{"formula": "(102) tetragonal silver tetraiodomercurate surface", "sg": "I4̄", "case": "I-terminated, with Ag₂HgI₂ beneath, from the bulk band edges", "xc": "HSE06 hybrid DFT", "conduction band minimum below the vacuum level [eV]": 4.37}
{"formula": "(110) double perovskite barium dysprosium niobate surface", "case": "terminated by 2 O, with Ba₂DyNbO₂ beneath, from the bulk band edges", "xc": "HSE06 hybrid DFT", "remark": "4f levels left out", "conduction band minimum below the vacuum level [eV]": 2.09}
{"formula": "(001) tetragonal As3 Cd4 Cs1 surface", "sg": "P4/mmm", "case": "terminated by a half-occupied layer of Cs, with As beneath, from the bulk band edges", "xc": "r²SCAN+rVV10", "conduction band minimum below the vacuum level [eV]": 1.39}
{"formula": "Rb2ZnBr4", "sg": "Pnma", "case": "(010) surface, ending in Br over Rb2ZnBr2, from the bulk band edges", "xc": "r²SCAN+rVV10", "conduction band minimum below the vacuum level [eV]": 2.59}
{"formula": "(101̄0) hexagonal As2 Ba1 Ca1 surface", "sg": "P6̄m2", "case": "Ca-terminated, with 2 As beneath, from the bulk band edges", "xc": "r²SCAN+rVV10", "conduction band minimum below the vacuum level [eV]": 2.27}
{"formula": "Cu2MgSiSe2S2", "sg": "Fmm2", "case": "(112) surface, ending in Cu2SeS over MgSiSeS, from the bulk band edges", "xc": "HSE06 hybrid DFT", "conduction band minimum below the vacuum level [eV]": 3.68}
{"formula": "(100) orthorhombic Fe2 Mg3 O7 surface", "sg": "Cmc2₁", "case": "O-terminated, with Mg beneath, from the bulk band edges", "xc": "r²SCAN+U", "conduction band minimum below the vacuum level [eV]": 4.82}
{"formula": "Mg2Sn2AsP3", "sg": "C2", "case": "(001) surface, ending in half a plane of As over Mg, from the bulk band edges", "xc": "r²SCAN+rVV10", "conduction band minimum below the vacuum level [eV]": 3.33}
{"formula": "(100) tetragonal As1 B2 P1 surface", "sg": "P4̄m2", "case": "BAs-terminated, with BP beneath, from the bulk band edges", "xc": "HSE06 hybrid DFT", "conduction band minimum below the vacuum level [eV]": 3.82}
{"formula": "(0001) rhombohedral lead zirconate surface", "sg": "R3̄", "case": "Pb-terminated, with 3 O beneath, from the bulk band edges", "xc": "HSE06 hybrid DFT", "conduction band minimum below the vacuum level [eV]": 1.26}
{"formula": "(111̄) monoclinic B1 Ca1 H3 Ni1 O10 P2 surface", "sg": "C2/c", "case": "O-terminated, with H (out of HO) and BO₂ beneath, from the bulk band edges", "xc": "HSE06 hybrid DFT", "conduction band minimum below the vacuum level [eV]": 1.61}
{"formula": "(111) low-temperature Ag₇PS₆ argyrodite surface", "case": "terminated by S (out of Ag₃S), with 3 Ag and Ag beneath, from the bulk band edges", "xc": "HSE06 hybrid DFT", "conduction band minimum below the vacuum level [eV]": 4.00}